First-principles data

An In atom (bonded to 5 O; to 4 O without the defect; 3.43 Å from the defect) at an O vacancy (charge +2; the missing O was bonded to 3 In and 1 Zn; nearest metals In at 2.4 Å, In at 2.6 Å, Zn at 2.8 Å, In at 3.2 Å and Zn at 3.3 Å) in underdense amorphous InGaZnO₄ of density 5.24 g/cm³ was studied in HSE06 on r²SCAN geometries (remark: such values missed their lab check, which had only other elements; a learned potential made the glass; includes a lasting rearrangement of the glass; the sign means little, as η is near 1), where its quadrupole coupling C_Q of ¹¹⁵In equals 241 MHz.